Simulation summary

Formula & Space group & System & Method & Result \\
\hline
Hf$_{2}$NiGa$_{8}$ & P4/mmm, no. 123 & H interstitial & r2SCAN & H–host binding energy for a single guest atom -0.68 eV; V(host + one H atom) − V(host) 2.3 Å3; net spin moment change of the simulation cell after inserting one hydrogen atom 0.00 Bohr magnetons \\
La$_{2}$PBr$_{2}$ & P-3m1, no. 164 & - & r2SCAN, from the Fermi surface & average plasma frequency 2.90 eV \\
Li4TiS4 & I222 & - & r2SCAN+rVV10 & cell volume per atom 19.4 Å^3/atom \\
Na$_{3}$AgS$_{2}$ & Ibam, no. 72 & - & r2SCAN & crystal density 2.89 g/cm3; energy relative to competing phases -6 meV atom⁻¹; energy of cohesion 3.03 eV per atom \\